DFT results

G0W0 from r2SCAN gives Co5Ga in C2/m, no. 12 (start: r²SCAN) a G0W0 quasiparticle lifetime of electrons 2 eV above the Fermi level of 2.6 fs, an inelastic mean free path (IMFP) of 2 eV electrons from G₀W₀ of 1.79 nm, a τh at 2 eV (G₀W₀) of 3.8 fs, a G0W0 hole inelastic mean free path at 2 eV of 0.6 nm, an inelastic mean free path (IMFP) of 5 eV electrons from G₀W₀ of 1.4 nm and a ratio of majority-spin to minority-spin electron inelastic mean free paths at 2 eV (G0W0) of 13.9.
r2SCAN, with independent particles predicts that TiW2Si6 in C222, no. 21 has an Im(ñ) of the film at 248 nm of 3.07 and a n (film, λ = 248 nm) of 3.81.